Calculated properties

Calculations on Ge5C3 (space group P3m1) (at p = 4 GPa) with LDA yield a density of states within about 0.2 eV of the Fermi level of 0.307 states/eV per atom.

Calculations on a sheet of ZrSSe with PBE (remark: doubtful) yield an electron affinity of 5.1 eV.